Simulation summary

Formula, System, Theory, Remark, Result
"amorphous mixed oxide of indium, gallium and zinc in the atomic proportions 1:3:6", "Zn atom (bonded to 4 O; to 3 O without the defect; 3.46 Å from the defect) at interstitial H (charge +1; as a hydroxyl; nearest metals Zn at 2.5 Å, In at 2.5 Å, Zn at 2.8 Å, In at 2.8 Å and Zn at 2.8 Å)", DFT (r2SCAN), such values missed their lab check; a learned potential made the glass, nuclear quadrupole coupling constant C_Q of ⁶⁷Zn 29.0 MHz; EFG tensor asymmetry 0.54
cleavage of the Si–O bond in the borosilicate glass model cluster SiF3-OB(OH)2 by aqueous H3PO4, "with 3 extra explicit water molecules and 1 M etchant, via an associative route", r²SCAN-D4/SMD//B3LYP-D4, "this method missed its lab check; rough, as its top isn't a saddle", "ΔG‡ at 25 °C (maximum rise in G from the reactants or any prior minimum) 23.3 kJ mol⁻¹; log₁₀(k_TST/s⁻¹) per bond (25 °C, [etchant] = 1 M) 8.7"
the reaction Al(CH3CH(CH2)CH3)2(Me-amd)* → Al(CH3CH(CH2)CH3)2* + Me-amd* on Al-terminated RuAl(100), "Me-amd: N,N'-dimethylacetamidinate", harmonic transition-state theory on optB88-vdW//rev-vdW-DF2, the same calculation in rev-vdW-DF2 missed its lab check on barriers; no saddle was found on the path, "log₁₀ of the forward rate constant k_f (s⁻¹) at 200 °C 13.0; log₁₀ of the forward rate constant k_f (s⁻¹) at 300 °C 13.1; log₁₀ of the forward rate constant k_f (s⁻¹) at 400 °C 13.1; log10 of the site-normalized backward rate constant in s⁻¹ at unit coverages, 300 °C 10.9; base-10 logarithm of the reactive sticking coefficient at 300 °C 0.0"
"Si(100)-(2×1) with two H atoms per dimer, one at each end", "C atom (in C5H6F3O2; bonded to 2 C and O) of reacted trifluoroacetylacetone (enol) (turned into C5H6F3O2 (with H from the slab, on Si)), θ = 0.85 nm⁻²", PBEsol ΔSCF on r²SCAN+rVV10 geometries, "its lab check passed, but had no case like this; other products may be lower", binding energy E_b of the carbon 1s level with respect to the vacuum level of the surface without adsorbates (calibrated to one measured line) 291.12 eV
free pair of neutral strontium and antimony atoms, "lowest-lying state found, central collision (b = 0), energy in the centre-of-mass frame", scalar-relativistic r²SCAN, not checked against measurements, internuclear separation at closest approach for E = 1 eV 2.287 Å; internuclear separation at closest approach for E = 3 eV 2.120 Å; internuclear separation at closest approach for E = 10 eV 1.852 Å; internuclear separation at closest approach for E = 30 eV 1.558 Å; internuclear separation at closest approach for E = 100 eV 1.231 Å; internuclear separation at closest approach for E = 300 eV 0.948 Å
amorphous In-Ga-Zn oxide (In:Ga:Zn = 2:1:1), nearest metal to an H on metal at interstitial H (charge -1), r²SCAN ΔSCF, "not checked against measurements; a learned potential made the glass; without the cell's charged background, about 0.2 eV higher per unit of positive charge; some sites include a lasting rearrangement of the glass; most sites probably have a lower form", "ΔE_B(In 3d) relative to the In average in the defect-free film (minimum of 10 In sites) -0.51 eV; In 3d core-level binding energy shift relative to the In average in the defect-free film (maximum over 10 sites where the atom is In) 0.31 eV; chemical shift of the In 3d binding energy with respect to its average in the defect-free film, averaged over the 3 In atoms bound to 4 O and 1 H -0.30 eV; chemical shift of the In 3d binding energy with respect to its average in the defect-free film, averaged over the 6 In atoms bound to 5 O and 1 H -0.16 eV; Zn 2p XPS binding-energy shift from the element's average in the defect-free film (mean over 10 Zn-occupied sites) -0.09 eV; ΔE_B(Zn 2p) relative to the Zn average in the defect-free film (minimum of 10 Zn sites) -0.52 eV"
a 6-atom Mo cluster on monolayer MoS2, unreacted with the surface, rev-vdW-DF2, the same calculation in r2SCAN+rVV10 missed its lab check, energy of the heaped or upright form less the flat-lying form -2.29 eV
a free-standing (101) film of 6 cation layers cut from tetragonal (P42/nmc) Hf0.5Zr0.5O2, "indexed on a 3.6 × 3.6 × 5.2 Å cell, Hf and Zr in alternate planes, bare, doped with 2 Gd for Hf and 1 O vacancy per 45 Å² cell, dopants in the outermost cation layer", one-shot HSE06 on r²SCAN+rVV10 orbitals and geometries, the same calculation in r2SCAN+rVV10 missed its lab check; the doped film is only metastable; the doped film is only metastable with the dopants in the middle, E_seg relative to the slab center (negative favors segregation) -0.698 eV per Gd
Na atom dissolved interstitially in amorphous Ga2O3, "charge state +1, E_F at midgap, averaged over the lowest-energy site of each cell", DD-PBE0 on r²SCAN geometries, not checked against measurements; a learned potential made the glass, solution energy relative to a free Na atom -4.29 eV
SiO* → O* + Si* on Si-terminated IrSi(011) (b < a < c setting), -, harmonic transition-state theory on r²SCAN+rVV10//rev-vdW-DF2, the same calculation in rev-vdW-DF2 missed its lab check on barriers, "log₁₀ of the forward rate constant k_f (s⁻¹) at 200 °C -4.3; log₁₀ of the forward rate constant k_f (s⁻¹) at 300 °C -1.3; log₁₀ of the forward rate constant k_f (s⁻¹) at 400 °C 0.8; log10 of the site-normalized backward rate constant in s⁻¹ at unit coverages, 300 °C 10.4; base-10 logarithm of the reactive sticking coefficient at 300 °C 0.0"
wet-etch step in which HF in water breaks the Ti-O bond of the TiO2 cluster model TiF3-OTi(OH)3, "3 additional explicit water molecules, 1 M etchant, alternative to the lowest pathway found, incoming group binds to the metal first", r²SCAN-D4/SMD//B3LYP-D4, "this method missed its lab check; the metal has fewer neighbors than in many solids, so may react far more easily than its film; the metal may hold too few waters; ωB97M-V's barriers on metals are below measured ones; forms with a further bridge, which can be much lower, were left out", ΔG‡ at 25 °C (maximum rise in G from the reactants or any prior minimum) 47.8 kJ mol⁻¹
reaction O2* → 2 O* on Ru(0001) precovered with 2.9 tmm per nm², "1.02 nm² cell, tmm: trimethylenemethane", harmonic transition-state theory on r²SCAN+rVV10//rev-vdW-DF2, "the same calculation in rev-vdW-DF2 missed its lab check on clean surfaces' barriers; no saddle, as the path falls straight to the products", "log10 of the site-normalized backward rate constant in s⁻¹ at unit coverages, 300 °C -19.3"
a-InGaZnO4 at a low density of 5.24 g/cm³, "In atom (neighbours O at 2.08, 2.14, 2.26 and 2.31 Å; nearest metal Zn at 3.21 Å; 1.8 Å from the defect) with the most spin in its sphere at an O vacancy (charge +1; the missing O was bonded to 1 In, 1 Ga and 1 Zn; nearest metals In at 1.8 Å, Zn at 2.1 Å, Ga at 2.8 Å, In at 3.0 Å and Ga at 3.3 Å)", HSE06 on r²SCAN geometries, not checked against measurements; a learned potential made the glass; this method's Ga and In couplings were 30 to 70% too small in two measured radicals; the isotropic part lacks core polarization; this form is never the stable one in HSE06, ¹¹⁵In Fermi contact hyperfine coupling 5254 MHz; smallest-magnitude eigenvalue of the In-115 hyperfine matrix 5157 MHz; ¹¹⁵In A-tensor principal value (middle by absolute value) 5159 MHz; ¹¹⁵In hyperfine coupling tensor principal component (largest in magnitude) 5446 MHz
GaN (gallium mononitride), "point defect Ga_N, M_tot = 3 μ_B at q = +1, M_tot = 2 μ_B at q = 0", DD-r²SCAN, "such barriers missed their lab check, and real ones can be far lower", "Marcus activation energy for electron capture by the defect in charge state +1 0.25 eV; ΔE_b for hole capture, q = 0 (classical, from potential energy curves along the configuration coordinate) 1.82 eV; activation barrier for capture of a hole at charge 0, Marcus model 1.34 eV"
"loss of one Cl atom from adsorbed NiCl2 to the surface, forming NiCl* and Cl*, on Si-terminated NiSi2(111)", -, optB88-vdW//rev-vdW-DF2, this method puts whole depositions too far uphill, "energy change of the surface reaction, each species adsorbed on its own -0.81 eV"
antiparallel bilayer of WS2 in AbA CbC stacking, "stacking notation starts at the bottom, capitals mark anions", DFT (LDA), not checked against measurements, VBM energy with the top-side vacuum level set to zero -5.572 eV; CBM energy referenced to the top-surface vacuum level -4.123 eV